Simulation summary

## 4H-SiC(000-1) with all other sites capped by H, reaction NH3(g) → NH2* + H* (dissociative adsorption) at two neighbouring top atoms (bare C and bare C), 0.98 nm² cell
r²SCAN+rVV10 results
d_N-C (new bond, final state): 1.50 Å
d_H-C (new bond, final state): 1.10 Å

## reaction NH3* → NH2* + H* on Ru(0001) precovered with 1.3 dmpd per nm², 1.59 nm² cell, dmpd: 2,4-dimethylpentadienyl
rev-vdW-DF2 results
remark: this method missed its lab check on clean surfaces' barriers
activation energy from the adsorbed reactant: 1.09 eV
reverse activation energy relative to the separately adsorbed products: 1.41 eV

## shorted thin-film capacitor of wurtzite-structured Al₀.₆₇Sc₀.₃₃N(0001) with Nb-terminated NbN(111) as top and bottom electrodes, 8 cation planes thick, ordered alloy with zigzag chains of the rarer cation, rock-salt NbN strained to fit the film, abrupt single-domain model, planes counted from the interface that the polarization points away from
r²SCAN+rVV10 results
remark: not checked against measurements; the electrode is strained by up to 5.0%
plane-resolved DOS at E = EF in cation plane no. 1: 0.044 per eV per cation
plane-resolved DOS at E = EF in cation plane no. 2: 0.0035 per eV per cation
plane-resolved DOS at E = EF in cation plane no. 3: 0.00044 per eV per cation
plane-resolved DOS at E = EF in cation plane no. 4: 9.9e-05 per eV per cation
plane-resolved DOS at E = EF in cation plane no. 5: 0.00029 per eV per cation
plane-resolved DOS at E = EF in cation plane no. 6: 0.0020 per eV per cation

## transition state for C diffusion into Ta(110), 1.6 C atoms/nm², between its most stable site on the surface and that up to 2.15 Å deep
rev-vdW-DF2 results
h_C above the clean-surface top atomic plane: -0.33 Å
distance between C and the closest Ta atom: 2.03 Å
C Bader charge: -1.56 e

## Br-loss channel forming SnCl₂Br⁻ in DEA to gaseous SnCl₂Br₂
ωB97M-V//ωB97X-D3(BJ) results
remark: not checked against measurements
0 K thermochemical limit for the reaction: -1.13 eV

## complex of one oxygen vacancy and 2 additional fluorine atoms near the boundary between an amorphous Al₂O₃ film and bixbyite-phase In₂O₃(001), 0.0 Å into the bixbyite In2O3 from interface 1
HISS results
remark: one site in one model; not checked against measurements
total energy gain from adding 2 free F atoms, charge state 0 throughout: 10.53 eV
binding energy (positive if bound) relative to 2 free F atoms (Fermi level at the VBM of bixbyite In2O3): 4.71 eV
binding energy (positive if bound) relative to 2 free F atoms (Fermi level at mid-gap of bixbyite In2O3): 8.25 eV
binding energy (positive if bound) relative to 2 free F atoms (Fermi level at the CBM of bixbyite In2O3): 10.53 eV

## SiHCl₃(a) → SiCl₃(a) + H(a) on the Rh(211) facet
harmonic transition-state theory on RPBE//rev-vdW-DF2 results
remark: it probably has a faster way to split; further bonds break past the saddle; the reactant is unbound in this method, so this means little
lg(k_fwd/s⁻¹) at 200 °C: 10.5
lg(k_fwd/s⁻¹) at 300 °C: 10.9
lg(k_fwd/s⁻¹) at 400 °C: 11.2

## surface reaction CH₃NC* → CH₂NC* + H* on the Ni-terminated δ-Ni₂Si(100) surface (axes b < a < c)
RPBE//rev-vdW-DF2 results
remark: not checked against measurements
reaction energy at infinite separation of the adsorbed species: 0.66 eV

## In-Nb co-doped Pbcn HfO₂ (6.25 cat.% In, 6.25 cat.% Nb), stress-free, one quasi-random Hf28In2Nb2O64 cell
DFT (PBEsol) results
remark: not checked against measurements
E − E_Pca2_1: 47.2 meV per formula unit

## gas-phase ion-pair formation e⁻ + n-C4F9 → C2F5⁻ + C2F4⁺ + e⁻, parent molecule: nonafluorobutyl radical
ωB97M-V//ωB97X-D3(BJ) results
remark: not checked against measurements
0 K thermochemical limit for the reaction: 9.40 eV

## near-interfacial H_i defect in the SiO₂-on-Si(001) structure (model #2), 7.3 Å into the Si from interface 1, bonded to 2 Si at charge +1, bonded to 1 Si at charge -1
hybrid DFT (HSE06) results
remark: one site in one model; its depth differs with its charge; this method missed its lab check
effective correlation energy U_eff at charge state 0: -0.31 eV

## BF₃(a) → BF₂(a) + F(a) on the Mo(321) facet
harmonic transition-state theory on rev-vdW-DF2 results
remark: this method missed its lab check on barriers
lg(k_fwd/s⁻¹) at 200 °C: 10.7
lg(k_fwd/s⁻¹) at 300 °C: 11.1
lg(k_fwd/s⁻¹) at 400 °C: 11.3
log10(k_rev/s⁻¹) at 300 °C, per site at unit coverages: 5.3
log10 of the reaction probability per incident gas molecule at 300 °C: 0.0

## substitutional nitrogen impurity (N_O) in amorphous Ga₂O₃, at an O site originally bonded to Ga at 1.83 Å, Ga at 1.91 Å, Ga at 1.92 Å
DFT (r2SCAN) results
remark: a learned potential made the glass; not checked against measurements, and a related check on crystals missed; a single hole may be bound too weakly; one site in one model
transition level ε(+/0) measured down from the CBM: 1.97 eV
transition level ε(0/−) measured down from the CBM: 1.02 eV
transition level ε(+/0) measured from the VBM: 0.31 eV
transition level ε(0/−) measured from the VBM: 1.26 eV

## amorphous InGaZnO4 of low density (5.24 g/cm³), O atom (bonded to 1 In, 1 Ga and 1 Zn; 3.91 Å from the defect) at interstitial H (charge +1; as a hydroxyl; nearest metals In at 2.6 Å, Zn at 2.7 Å, Zn at 2.7 Å, Zn at 2.7 Å and Ga at 3.3 Å)
DFT (r2SCAN) results
remark: not checked against measurements; a learned potential made the glass; without the cell's charged background, about 0.2 eV higher per unit of positive charge; with the core hole its sign may differ
initial-state oxygen 1s core-electron binding energy minus its mean value in the film without defects: -0.32 eV
O 1s binding energy shift in the initial-state approximation, relative to the same atom without the defect: 0.14 eV

## chlorine-modified NiSi(010) (initially bare, 14.2 adsorbed Cl/nm², Pnma indexing with b as the smallest lattice constant), 1.13 nm² cell
r²SCAN+rVV10 results
remark: a rebuilt layer, which a real surface needn't reach; the starting surface has a lower form
⟨q_Bader⟩, added Cl, CN_Si = 1: -0.75 e
average Cl–Si distance for added Cl with 1 bonded Si neighbours: 2.046 Å

## tetragonal (P42/nmc) HfO2 with Al on 12.5% of the cation sites, Ti on 6.25% of the cation sites and compensating vacancies on 3.12% of the O sites, stress-free, one quasi-random Hf26Al4Ti2O62 cell
HSE06 on r²SCAN+rVV10 geometries results
remark: not checked against measurements; the polar phase is strongly distorted; the tetragonal cell is distorted, and is tetragonal only on average
HOMO energy relative to the polar Pca2_1 phase, anion-aligned: -0.14 eV
anion-aligned conduction band edge, with the polar Pca21 phase's conduction band edge as zero: 0.09 eV

## α-gallium nitride, Nᵢ-Al_{Ga}, charge 0, spin 1/2, about C1 symmetry, nucleus: N with 1 N at 1.36 Å, 2 Ga at 1.89 to 1.95 Å and 1 Al at 2.15 Å, part of the defect, 1.36 Å from the atom with the most spin
hybrid DFT (HSE06) results
Np↑ − Np↓ in the atom's PAW sphere: 0.175 electrons

## gaseous Zr(NHMe)4, name: tetrakis(methylamido)zirconium
ωB97M-V//ωB97X-D3(BJ) results
ΔE for cation relaxation from the neutral equilibrium structure: -0.83 eV

## CH₃O(a) → HCHO(a) + H(a) on the W(110) facet
r²SCAN+rVV10//rev-vdW-DF2 results
remark: the same calculation in rev-vdW-DF2 missed its lab check
activation energy from the adsorbed reactant: 0.86 eV

## gaseous PbOCl2⁻, doublet, anion of: dichlorooxolead
ωB97X-D3(BJ) results
lead–oxygen distance: 2.158 Å
r(Pb-Cl) (center to ligand): 2.556 Å
Cl–Pb–Cl interatomic angle: 97 deg
Cl–Pb–O angle: 98 deg

## indium zinc oxide (amorphous, 1 In per 1 Zn), O atom (bonded to 3 In and 1 Zn at 2.00 to 2.25 Å), defect-free, quenched sample 2
HSE06 on r²SCAN geometries results
remark: such values missed their lab check; a learned potential made the glass
¹⁷O QCC (C_Q): 2.52 MHz

## low-cristobalite SiO₂(101) with 4.9 single silanol groups per square nanometre, reaction O-AlMeCl* + H2O + H2O → O-AlCl(OH)* + CH4 + H2O (co-reactant's ligand exchange; following O-H* + AlMe2Cl → O-AlMeCl* + CH4; the grafted Al is bonded to one O and one OH of the surface), 1.63 nm² cell
r²SCAN+rVV10 results
lower bound on the imaginary frequency of the transition state: 713 cm⁻¹

## V_O near the a-SiO₂/a-InGaZnO₄ interface, 6.4 Å into the amorphous InGaZnO4 from interface 1, total charge +1, reaction: H in the O vacancy → the vacancy + H on a nearby anion
DFT (r2SCAN) results
remark: one path at one site in one model; only H's modes are counted; not checked against measurements
ZPE(TS) − ZPE(initial state), H isotope: -0.055 eV
ZPE correction to Ea,fwd with D in place of H: -0.039 eV
zero-point energy correction to the reverse barrier for hydrogen: -0.183 eV
zero-point shift of the backward barrier, ²H: -0.130 eV
ZPE correction to the reaction energy (H): 0.128 eV
zero-point energy correction to the reaction energy, with deuterium: 0.090 eV

## H-terminated Si(001)-(2×1) under −1.5% biaxial strain, reaction Si3H8(g) + H* → SiH3* + Si2H6(g) (exchange with a surface group; the molecule's Si atom gives one of its own H atoms to the leaving group, and takes the surface's) at a surface Si atom, 2.29 nm² cell
RPBE//r²SCAN+rVV10 results
remark: not checked against measurements
adsorption energy before reaction (negative if bound): 0.47 eV
E(separated products) − E(separated reactants): -0.06 eV
energy of reaction from isolated reactants to adsorbed products, before any product desorbs: 0.22 eV
desorption energy of the gas-phase product: -0.28 eV

## Al–Te pair (neutral atoms, isolated), lowest electronic state found, relative to the separate atoms
scalar-relativistic ωB97M-V results
remark: not checked against measurements
interaction energy at a separation of 0.2 Å: 11789.8 eV
interaction energy at a separation of 0.25 Å: 7276.7 eV
interaction energy at a separation of 0.3 Å: 4851.1 eV
interaction energy at a separation of 0.35 Å: 3375.0 eV
interaction energy at a separation of 0.4 Å: 2383.7 eV
interaction energy at a separation of 0.45 Å: 1724.3 eV

## near-interfacial V_O defect with one H atom added, a-HfO₂ on a-InGa₃Zn₂O₈, 0.7 Å into the amorphous InGa3Zn2O8 from interface 1
hybrid DFT (HSE06) results
remark: one site in one model; the passivant doesn't stay bonded at the defect; this method missed its lab check
isotropic 69Ga hyperfine splitting constant of the atom bearing the most spin density, in the +2 charge state: 1009.3 MHz

## amorphous In-Ga-Zn oxide (In:Ga:Zn = 4:1:1), O atom (bonded to 1 In, 1 Ga and 2 Zn at 1.93 to 2.13 Å), defect-free, quenched sample 4
HSE06 on r²SCAN geometries results
remark: such values missed their lab check; a learned potential made the glass
¹⁷O QCC (C_Q): 2.37 MHz

## Ce-substituted HfO₂ (monoclinic, P21/c) with a Ce cation fraction of 6.25%, stress-free, one quasi-random Hf30Ce2O64 cell
hybrid DFT (HSE06) results
mean static relative permittivity at constant strain: 17.8
lowest principal static dielectric constant at constant strain: 15.2
intermediate principal low-frequency dielectric constant at constant strain, ionic plus electronic: 18.2
maximum principal static dielectric constant, strain-clamped: 20.0

## indium zinc oxide (amorphous, 1 In per 3 Zn), O atom (bonded to 1 In and 3 Zn at 1.92 to 2.18 Å), defect-free, quenched sample 1
DFT (r2SCAN) results
remark: such values missed their lab check; a learned potential made the glass
¹⁷O QCC (C_Q): 3.48 MHz
quadrupolar asymmetry parameter ηQ: 0.34

## W(110)/m-ZrO₂(001) (P21/c)/W(110) capacitor under short-circuit boundary conditions, 8 cation planes thick, clamped to the polar phase's lattice, twofold axis a along the polar phase's long axis, bcc W strained to fit the film, abrupt single-domain model
TASK on r²SCAN+rVV10 geometries results
remark: the same calculation in HSE06 missed its lab check
electron barrier height averaged over both interfaces: 1.23 eV
hole barrier height averaged over both interfaces: 3.73 eV

## Ta-doped In₂O₃ (Ia-3, 6.25% of In sites substituted, 1.9×10²¹ cm⁻³), periodic array of neutral dopants, site beside 6 O, at the undoped r2SCAN lattice, a competing form, moved to the site beside 6 O, site symmetry -3
DFT (r2SCAN) results
remark: not checked against measurements
energy relative to the preferred form with site symmetry 2: 0.24 eV
mean nearest-neighbour distance of tantalum: 2.014 Å
Ta offset from the regular lattice position: 0.00 Å

## α-quartz germanium dioxide (space group #152), point defect Vac_{Ge}, charge -2, atom: Ge with 5 O at 1.80 to 1.91 Å and 1 Ge at 2.70 Å, 1.9 Å from the defect
HSE06 ΔSCF on r²SCAN geometries results
remark: such values missed their lab check
Ge 2p core-electron binding energy shift (ΔCEBE) relative to the pristine lattice: -1.66 eV